Calculated properties

At the SevenNet-l3i5 (machine-learned potential) level, SnBrCl (P4/nmm) shows an enthalpy of formation of -0.90 eV atom⁻¹.
According to LDA, ordered Cs0.75Rb0.25F (Cmmm, No. 65) (+1.5% [100] uniaxial strain) has a theoretical E_g of 4.85 eV.
At the PBE level, Ag2Cu3In2Ni (R3m, No. 160) (under 3 GPa) shows a cell length a of 4.413 angstrom, a unit-cell parameter c of 21.88 angstrom, a density of 9.377 g/cm³, a mean NN distance of 2.620 angstrom and an average first-shell bond length around the In site of 2.795 angstrom.
At the LDA level, AuGaO2 (R-3m, No. 166) (remark: doubtful: it includes the strain energy of another functional's geometry) shows an enthalpy of formation of -1.46 eV atom⁻¹.